Computed values

B2GP-PLYP-D3(BJ)//ωB97X-D3(BJ) predicts that the gas-phase dissociative electron attachment e⁻ + NEt3 → CH3CH2N(CH2CH2)CH2CH3⁻ + H (parent molecule: triethylamine) (remark: not checked against measurements) has a 0 K thermochemical threshold energy of 3.97 eV.
r2SCAN-D4//ωB97X-D3(BJ) gives the gas-phase dissociation GaMe2(CH2SiMe3) → GaMe2 + CH2SiMe3 (remark: not checked against measurements) a BDE(0 K) of 3.06 eV.
DFT-r2SCAN predicts that an O atom (bonded to 1 In and 2 Ga; 3.28 Å from the defect) at an O vacancy holding two H (charge +2; as one H on metal and a hydroxyl; the missing O was bonded to 2 In and 1 Ga; nearest metals Ga at 1.9 Å, In at 2.0 Å, In at 2.3 Å, Ga at 3.3 Å and Zn at 3.6 Å) in amorphous phase of InGaZnO4 (3 K/ps quench) (remark: not checked against measurements; a learned potential made the glass; without the cell's charged background, about 0.2 eV higher per unit of positive charge; with the core hole its sign may differ) has an initial-state O 1s core-level binding energy shift relative to the O average in the defect-free film of 0.13 eV and an initial-state contribution to the O 1s binding energy shift, referenced to the same atom with no defect present of 0.00 eV.
harmonic transition-state theory on rev-vdW-DF2 gives the bond-breaking step that turns adsorbed SiF3N(CH3)2 into adsorbed SiF2N(CH3)2 plus fluorine adatom on Ni/Si-terminated NiSi(111) (remark: this method missed its lab check on barriers; the saddle is mainly another motion than the bond's breaking) a log10(kf/s⁻¹) at 200 °C of 6.8, a log10(kf/s⁻¹) at 300 °C of 7.7, a log10(kf/s⁻¹) at 400 °C of 8.3, a log10 kb (s⁻¹ per site, unit coverages) at 300 °C of -3.3 and a log10 of the reaction probability per gas-surface collision at 300 °C of -5.1.
DFT-r2SCAN predicts that the Zr-C pair (Zr_Si–C_O) in alpha-quartz SiO2 (charge state +2) (remark: such values missed their lab check) has an initial-state O 1s core-level shift (CLS, binding-energy scale) from the perfect lattice for one atom in the shell 3.4 Å from the defect center, ranked 3rd of the shell's 4 site classes by decreasing value of 1.91 eV, an initial-state O 1s core-level shift (ΔBE) from pristine bulk for one atom in the shell 3.4 Å from the defect center, ranked 2nd of the shell's 4 site classes by decreasing value of 2.91 eV, an initial-state O 1s ΔBE referenced to the defect-free host (1 atom, distance to defect center 3.4 Å, algebraic maximum over 4 nonequivalent sites at that distance) of 2.97 eV, a Si 2p binding energy shift relative to defect-free bulk in the initial-state approximation (single atom 3.4 Å from the defect centre) of 1.32 eV, a Si 2p binding energy shift relative to defect-free bulk in the initial-state approximation (single atom 3.5 Å from the defect centre) of 2.04 eV and an O 1s binding energy shift relative to defect-free bulk in the initial-state approximation (single atom 3.8 Å from the defect centre) of 1.88 eV.
r2SCAN+rVV10 on rescaled rev-vdW-DF2 geometries gives O-substituted hexagonal MoSi2(10-11) (one Mo site, 1.7 Å below the Si-terminated surface) (relaxed O position: off-site) (remark: the same calculation in rev-vdW-DF2 missed its lab check on pure metals; metastable, as the impurity lies lower away from the site) an incorporation energy of O in place of Mo (vs. gaseous H2O less H2 for O, crystalline Mo for the removed atom) of 1.88 eV and a segregation energy E_seg with respect to the same type of site at a depth of 4.6 Å (negative if this site is favoured) of -1.47 eV.
RPBE on rescaled rev-vdW-DF2 geometries gives a single titanium atom substituted into the iridium lattice 4.4 Å beneath the (111) face (remark: the same calculation in rev-vdW-DF2 missed its lab check on pure metals) a substitutional formation energy E_form (Ti supplied by solid titanium, Ir removed to solid iridium) of -2.60 eV.
r2SCAN on HSE06 geometries gives interstitial Zr in diamond cubic Si (Fd-3m) (charge 0, spin 1, about C3v symmetry, nucleus: Si with 4 Si at 2.33 to 2.35 Å, 4.54 Å from the atom with the most spin, mean of 6 alike) (remark: the ground state is unsure; not fully relaxed; the isotropic part lacks core polarization) a Fermi-contact hyperfine coupling a for silicon-29 of -9.01 MHz and a silicon-29 dipolar hyperfine coupling constant (A∥ − A_iso)/2 of -0.09 MHz.
r2SCAN+rVV10 predicts that tetragonal (P42/nmc) HfO2 (clamped to the polar phase's (101) plane at +1% biaxial strain, in its own lowest orientation) has a mean qB(Hf) of 2.74 e and a mean qB(O) of -1.37 e.
DFT-PBEsol gives the ledge along [010] on the (100)-oriented surface of Al (Fm-3m) (unreconstructed monatomic step, vicinal (501) surface, terrace width 10.0 Å, Al atom with coordination number 11 (cutoff 3.41 Å)) a displacement Δz from the ideal bulk site along the outward normal of the vicinal surface of -0.02 angstrom and an average relative bond-length change Δd/d_bulk of -0.2 %.
DD-RSH-CAM gives substitutional Er on the Si site (Er_Si) in α-Si3N4 (Wyckoff 6c, CN = 4 (N), d_avg = 1.74 Å) (remark: the carriers may be the host's own; a charge may not be stable; this method missed its lab check) a maximum stable charge state, q_max of 2 e.
optB88-vdW//r2SCAN+rVV10 predicts that trimethylaluminium adsorbed on a full inhibitor layer of aniline (bound by aniline + OH* → C6H6N* + H2O; 4.5 per nm²), less one molecule per cell, on amorphous Al2O3 with 7.2 OH per nm² (1.11 nm² cell) (remark: not checked against measurements; one patch of a glass that a learned potential made; the slab has a lower form) has a molecular adsorption energy (negative if bound) of -1.08 eV.